1. monoclinic BaCuTeO4 [Cc, no. 9]: r2SCAN+rVV10 D_calc 5.79 g/cm^3, signed distance to the hull of all other phases (positive above) 137 meV per atom, E_coh 4.52 eV/atom
2. orthorhombic Li4Mn2P3 [C222, no. 21]: r2SCAN meta-GGA D_calc 2.63 g/cm^3, signed distance to the hull of all other phases (positive above) 39 meV per atom, E_coh 3.27 eV/atom, Fermi-level density of states 0.21 per eV per atom
3. monoclinic KLiSi2 [C2/c, no. 15]: r2SCAN meta-GGA D_calc 1.63 g/cm^3, signed distance to the hull of all other phases (positive above) 38 meV per atom, E_coh 3.09 eV/atom
4. tetragonal LaMn2As2 [I4/mmm, no. 139]: r2SCAN meta-GGA D_calc 6.46 g/cm^3, E_coh 4.17 eV/atom, Fermi-level density of states 0.41 per eV per atom
5. MnB2O4 [C222]: r2SCAN+U D_calc 4.08 g/cm^3, signed distance to the hull of all other phases (positive above) 228 meV per atom
6. monoclinic iron(III) oxybromide (FeOBr) [P21/c, no. 14]: r2SCAN+rVV10 D_calc 4.06 g/cm^3, signed distance to the hull of all other phases (positive above) 83 meV per atom, E_coh 4.27 eV/atom
7. Li2MgGeSe4 [Pmn21]: DFT (PBE) D_calc 3.56 g/cm^3, signed distance to the hull of all other phases (positive above) -10 meV per atom, E_coh 3.29 eV/atom; vs experimental value: Li2MgGeSe4 (orthorhombic): density 3.686 g/cm³ (single crystal, 153 K, calculated from X-ray cell)
8. MgMnO3 ilmenite: r2SCAN meta-GGA D_calc 4.39 g/cm^3, signed distance to the hull of all other phases (positive above) -15 meV per atom, E_coh 5.15 eV/atom
9. cubic TlTaF6 [Fm-3m, no. 225]: r2SCAN meta-GGA D_calc 3.95 g/cm^3, E_coh 5.09 eV/atom
10. orthorhombic EuPdAl2 [Cmcm, no. 63]: r2SCAN meta-GGA D_calc 6.16 g/cm^3, signed distance to the hull of all other phases (positive above) -9 meV per atom, E_coh 4.07 eV/atom, Fermi-level density of states 0.67 per eV per atom
11. UO2(OH)2·H2O [Cm]: r2SCAN+rVV10 D_calc 4.59 g/cm^3, signed distance to the hull of all other phases (positive above) 64 meV per atom, E_coh 4.84 eV/atom; vs experimental value: UO3(H2O)2 (schoepite, Pbca): density 4.83 g/cm³ (X-ray density)
12. ZrV4N5 [R-3m]: DFT (PBE) D_calc 6.43 g/cm^3, signed distance to the hull of all other phases (positive above) 214 meV per atom, E_coh 6.47 eV/atom, Fermi-level density of states 0.69 per eV per atom
13. monoclinic potassium orthogermanate (K4GeO4) [C2/c, no. 15]: DFT (PBE) D_calc 2.78 g/cm^3, signed distance to the hull of all other phases (positive above) -62 meV per atom, E_coh 3.83 eV/atom
14. tetragonal BaOsIr5P2 [P4/mmm, no. 123]: r2SCAN meta-GGA D_calc 14.43 g/cm^3, E_coh 6.36 eV/atom, Fermi-level density of states 0.47 per eV per atom
15. cubic PSBr3 [Pa-3, no. 205]: r2SCAN+D4 D_calc 3.23 g/cm^3, signed distance to the hull of all other phases (positive above) -40 meV per atom; vs experimental value: density 2.85 g/cm³ (290 K)
16. CaIr3Si2 [Imma]: r2SCAN meta-GGA D_calc 11.59 g/cm^3, E_coh 6.35 eV/atom, Fermi-level density of states 0.30 per eV per atom
17. triclinic Cs3NiO2(CO3) [P-1, no. 2]: r2SCAN+U D_calc 4.23 g/cm^3, signed distance to the hull of all other phases (positive above) 18 meV per atom
18. LuMnZrF9 [P3m1]: r2SCAN meta-GGA D_calc 3.75 g/cm^3, signed distance to the hull of all other phases (positive above) 55 meV per atom, E_coh 5.58 eV/atom
19. monoclinic Rb3BP2 [C2/c, no. 15]: r2SCAN+rVV10 D_calc 2.87 g/cm^3, signed distance to the hull of all other phases (positive above) -120 meV per atom, E_coh 3.19 eV/atom
20. SrTcO3 [Pnma]: r2SCAN meta-GGA D_calc 6.27 g/cm^3, E_coh 5.74 eV/atom
21. Th2PtSi3 [C2221]: r2SCAN meta-GGA D_calc 9.86 g/cm^3, signed distance to the hull of all other phases (positive above) -38 meV per atom, E_coh 6.31 eV/atom, Fermi-level density of states 0.35 per eV per atom
22. tetragonal BaRh2P4 [I4/mmm, no. 139]: r2SCAN meta-GGA D_calc 5.85 g/cm^3, signed distance to the hull of all other phases (positive above) 52 meV per atom, E_coh 4.66 eV/atom, Fermi-level density of states 0.45 per eV per atom
23. CoO(OH) [R3m]: r2SCAN+rVV10 D_calc 5.02 g/cm^3, signed distance to the hull of all other phases (positive above) -23 meV per atom, E_coh 4.55 eV/atom; vs experimental value: CoO(OH) (heterogenite, R-3m): density 4.931 g/cm³ (calculated from X-ray cell)
24. alpha-uranium oxide tetrafluoride: r2SCAN meta-GGA D_calc 5.63 g/cm^3, signed distance to the hull of all other phases (positive above) 27 meV per atom, E_coh 5.43 eV/atom
25. monoclinic TlFeCr2O8 [C2/m, no. 12]: r2SCAN+U D_calc 4.38 g/cm^3, signed distance to the hull of all other phases (positive above) -20 meV per atom
26. K2B2S3O13 [P1]: r2SCAN meta-GGA D_calc 2.16 g/cm^3, signed distance to the hull of all other phases (positive above) 27 meV per atom, E_coh 4.87 eV/atom
27. chalcopyrite LiInSe2 [I-42d]: r2SCAN meta-GGA D_calc 4.41 g/cm^3, signed distance to the hull of all other phases (positive above) -72 meV per atom, E_coh 3.31 eV/atom; vs experimental value: LiInSe2 (orthorhombic, Pna21): density 4.47 g/cm³
28. orthorhombic SrP2O3N2 [Pmn21, no. 31]: DFT (PBE) D_calc 3.32 g/cm^3, signed distance to the hull of all other phases (positive above) 20 meV per atom, E_coh 5.37 eV/atom
29. tetragonal diindium triselenide (In2Se3) [I41/amd, no. 141]: r2SCAN+rVV10 D_calc 5.71 g/cm^3, E_coh 3.35 eV/atom; vs experimental value: In2Se3 (P63/mmc): density 5.67 g/cm³; In2Se3 (phase not stated): cohesive energy 3.05 eV per atom (heats of formation)
30. tetragonal La3BiO4Cl4 [P4mm, no. 99]: r2SCAN+D3 D_calc 6.00 g/cm^3, signed distance to the hull of all other phases (positive above) -5 meV per atom
31. cubic ZnNi3O4 [Pm-3m, no. 221]: r2SCAN meta-GGA D_calc 6.90 g/cm^3, signed distance to the hull of all other phases (positive above) 30 meV per atom, E_coh 4.60 eV/atom
32. Li5AlS4 [P21/m]: DFT (PBE) D_calc 1.87 g/cm^3, E_coh 3.70 eV/atom